Ti5Si3 (space group P63/mcm), K on Si's site, rich limits set by the pure elements or spontaneous vacancies, ignoring other compounds by r2SCAN (remark: not checked against measurements) -> K impurity formation energy in the Ti-rich limit, referenced to bulk K 6.02 eV, K impurity formation energy in the Si-rich limit, referenced to bulk K 8.19 eV
CoSi (space group P213), Br trapped at a vacancy of Co, Br next to 7 Si and 6 Co, including the vacancy's formation, Br taken from Br2 gas, removed Co referred to the pure element by RPBE on rescaled r²SCAN geometries (remark: not checked against measurements) -> solution energy E_sol excluding zero-point energy 7.78 eV, zero-point-corrected dissolution energy (zero-point term from r²SCAN) 7.80 eV
platinum dialuminide (space group Fm-3m), I in an interstitial position, most stable configuration, I on the site of a displaced Pt atom, 8 Al and 1 Pt neighboring I, host Pt left off lattice positions, I from HI with H2 evolution by RPBE on rescaled r²SCAN geometries (remark: not checked against measurements; the lowest interstitial has a host atom off its site, which may take a high barrier to reach; in the undisturbed crystal it would dissolve less, bind to vacancies much more strongly and perhaps move faster) -> solution energy E_sol excluding zero-point energy 2.52 eV, zero-point-corrected dissolution energy (zero-point term from r²SCAN) 2.54 eV
interstitial Tl in amorphous Al2O3, charge state +2, EF at midgap, averaged over the lowest-energy site of each cell by DD-PBE0 on r²SCAN geometries (remark: not checked against measurements; a learned potential made the glass; charge or spin leaves the guest in some cells; the glass settled further in some cells) -> solution energy relative to a free Tl atom 0.58 eV